DFT results

crystal & system & functional & remark & lower limit of log10 of the uptake rate on H-terminated Ge over that on SiO2 (400 °C) & lower limit of log10 of the uptake rate on H-terminated Ge over that on SiO2 (500 °C) & lower limit of log10 of the uptake rate on H-terminated Ge over that on SiO2 (600 °C) & upper limit of log10 of the uptake rate on H-terminated Ge over that on SiO2 (400 °C) & upper limit of log10 of the uptake rate on H-terminated Ge over that on SiO2 (500 °C) & upper limit of log10 of the uptake rate on H-terminated Ge over that on SiO2 (600 °C) \\
\hline
Ge(100)-(2×1), with one H on each dimer atom versus amorphous SiO2 with 4.1 OH per nm² & initial uptake of AsH3 with no inhibitor, precursor at 10 Pa & transition-state theory on HSE06-D3(BJ)//r2SCAN+rVV10 (no better than guessing on published processes) & r2SCAN+rVV10 missed its lab check on sticking probabilities; first steps on ideal surfaces, not a film's selectivity; one patch of a glass that a learned potential made; the limits are for a further step that takes 1 s or no time; the slab has a lower form; this approach missed its lab check on selectivity; uptake on H-terminated Ge may be too low & 1.2 & 1.1 & 1.0 & 5.7 & 5.0 & 4.5 \\